First-principles data

Compound	Space group	Case	Theory	Result	lab value
BiSbTeSe2	R3m	-	r²SCAN+rVV10	ρ_calc 6.83 g cm⁻³; energy relative to the most stable decomposition products -3 meV/atom; cohesion energy 2.97 eV per atom	-
cubic S4TaTl3	I-43m	-	r²SCAN+rVV10	ρ_calc 6.82 g cm⁻³; energy relative to the most stable decomposition products -36 meV/atom; cohesion energy 4.23 eV per atom	-
pyrite N2Pt	-	-	r²SCAN+rVV10	ρ_calc 13.33 g cm⁻³; energy relative to the most stable decomposition products 299 meV/atom; cohesion energy 4.97 eV per atom	-
Si2ON2	Cmc21	-	PBEsol	ρ_calc 2.78 g cm⁻³; energy relative to the most stable decomposition products -22 meV/atom	density = 2.84 g/cm³ (sinoite)
HfWC2	R3m	-	r²SCAN	ρ_calc 14.25 g cm⁻³; energy relative to the most stable decomposition products 48 meV/atom; cohesion energy 7.97 eV per atom; density of states at the Fermi energy 0.09 per eV per atom	-
hexagonal B4S3Se3	P-62c	-	optB86b-vdW	ρ_calc 2.73 g cm⁻³; energy relative to the most stable decomposition products 110 meV/atom	-
monoclinic AsInO4	C2/m	-	r²SCAN+rVV10	ρ_calc 5.32 g cm⁻³; energy relative to the most stable decomposition products 92 meV/atom; cohesion energy 4.43 eV per atom	-
CsPd10Sn2Te4	P4/mmm	-	r²SCAN+rVV10	ρ_calc 8.00 g cm⁻³; energy relative to the most stable decomposition products 19 meV/atom; cohesion energy 4.19 eV per atom; density of states at the Fermi energy 0.44 per eV per atom	-
La2Pd3Ga2	Cmcm	-	r²SCAN	ρ_calc 8.24 g cm⁻³; energy relative to the most stable decomposition products 26 meV/atom; cohesion energy 4.56 eV per atom; density of states at the Fermi energy 0.56 per eV per atom	-
orthorhombic AlLiTe2	Pna2_1	-	r²SCAN+rVV10	ρ_calc 4.03 g cm⁻³; energy relative to the most stable decomposition products -53 meV/atom; cohesion energy 3.42 eV per atom	-
tetragonal AlBiNb6	P4/mmm	-	r²SCAN	ρ_calc 8.40 g cm⁻³; cohesion energy 5.66 eV per atom; density of states at the Fermi energy 0.66 per eV per atom	-
monoclinic Cd6Cu12Ge5PoTe24	C2	-	HSEsol	ρ_calc 6.18 g cm⁻³; energy relative to the most stable decomposition products 18 meV/atom	-
rhombohedral AgBiS2	R-3m	-	r²SCAN+rVV10	ρ_calc 7.23 g cm⁻³; energy relative to the most stable decomposition products -3 meV/atom; cohesion energy 3.30 eV per atom	AgBiS2 (phase not stated): density = 7.02 g/cm³ (300 K, X-ray density)
hexagonal N3PtW2	P-6m2	-	r²SCAN	ρ_calc 15.19 g cm⁻³; energy relative to the most stable decomposition products 41 meV/atom; cohesion energy 6.43 eV per atom; density of states at the Fermi energy 0.25 per eV per atom	-
tetragonal HfMg5Na2Ru4Ta4	I4mm	-	r²SCAN	ρ_calc 7.71 g cm⁻³; energy relative to the most stable decomposition products 35 meV/atom; cohesion energy 4.91 eV per atom; density of states at the Fermi energy 0.39 per eV per atom	-
SnS	Pca21	-	r²SCAN+rVV10	ρ_calc 4.63 g cm⁻³; energy relative to the most stable decomposition products 51 meV/atom; cohesion energy 3.74 eV per atom	SnS (Pnma): cohesive energy = 682 kJ/mol (heats of formation); SnS (orthorhombic, Pnma): density = 5.08 g/cm³
wurtzite InSb	-	-	r²SCAN+rVV10	ρ_calc 5.67 g cm⁻³; energy relative to the most stable decomposition products 9 meV/atom; cohesion energy 2.91 eV per atom	InSb (F-43m): cohesive energy = 2.78 eV per atom (enthalpy of atomisation); InSb (cubic, F-43m): density = 5.78 g/cm³
hexagonal HgNb8P4Se8	P-6m2	non-spin-polarized	r²SCAN+rVV10	ρ_calc 6.49 g cm⁻³; cohesion energy 5.26 eV per atom; density of states at the Fermi energy 0.326 per eV per atom	-
Te6S3O20	Pm	-	r²SCAN+D4	ρ_calc 4.54 g cm⁻³; energy relative to the most stable decomposition products 31 meV/atom	-
trigonal B3Hf2Tl	P-3m1	-	r²SCAN	ρ_calc 12.28 g cm⁻³; energy relative to the most stable decomposition products 63 meV/atom; cohesion energy 6.31 eV per atom; density of states at the Fermi energy 0.36 per eV per atom	-
monoclinic Hf2O8SnTi	P2	-	r²SCAN+rVV10	ρ_calc 7.84 g cm⁻³; energy relative to the most stable decomposition products 39 meV/atom; cohesion energy 6.94 eV per atom	-
hexagonal Cd4Cl12CsRb3	P-62c	non-spin-polarized	r²SCAN+rVV10	ρ_calc 3.74 g cm⁻³; cohesion energy 3.02 eV per atom	-
trigonal C14GeSnTa15	P-3m1	-	r²SCAN	ρ_calc 13.60 g cm⁻³; energy relative to the most stable decomposition products 32 meV/atom; cohesion energy 8.14 eV per atom; density of states at the Fermi energy 0.31 per eV per atom	-
WMo6Be6B8	P63/m	-	r²SCAN	ρ_calc 7.76 g cm⁻³; cohesion energy 5.81 eV per atom; density of states at the Fermi energy 0.27 per eV per atom	-